We ran r2SCAN meta-GGA on RbW3O9 (rubidium tungsten oxide) [P6/mmm] and found that its D_calc is 7.19 g/cm³, its energy relative to competing phases is -11 meV per atom, its atomisation energy per atom is 6.24 eV/atom and its density of states at the Fermi level is 0.11 per eV per atom. When HfZrSiI2 [P3m1] is calculated with r2SCAN+rVV10, the D_calc is 6.80 g/cm³, the energy relative to competing phases is 109 meV per atom, the atomisation energy per atom is 5.01 eV/atom and the density of states at the Fermi level is 0.33 per eV per atom. We ran r2SCAN meta-GGA on RbHgF3 [P21/m] and found that its D_calc is 4.53 g/cm³, its energy relative to competing phases is 81 meV per atom and its atomisation energy per atom is 2.86 eV/atom. We ran DFT (PBEsol) on LiCoNbSe4 (lithium cobalt niobium selenide) [R3m] and found that its D_calc is 6.26 g/cm³ and its density of states at the Fermi level is 0.58 per eV per atom. We ran r2SCAN meta-GGA on Zr2TcCd intermetallic [P4/mmm] and found that its D_calc is 8.25 g/cm³, its energy relative to competing phases is -13 meV per atom, its atomisation energy per atom is 5.00 eV/atom and its density of states at the Fermi level is 0.81 per eV per atom. When ordered W0.5Mo0.5SeS [P-6m2] is calculated with r2SCAN+D4, the D_calc is 7.15 g/cm³ and the energy relative to competing phases is 43 meV per atom. When ZrBeAs (zirconium beryllium arsenide) [P4/nmm] is calculated with r2SCAN meta-GGA, the D_calc is 6.21 g/cm³, the atomisation energy per atom is 4.61 eV/atom and the density of states at the Fermi level is 0.422 per eV per atom. We ran r2SCAN meta-GGA on Ca3V2O8 (calcium vanadium oxide) [C2/m] and found that its D_calc is 3.46 g/cm³, its energy relative to competing phases is 0 meV per atom and its atomisation energy per atom is 6.02 eV/atom. In experiments on Ca3V2O8 (R3c), the density is 3.177 g/cm³ (X-ray density).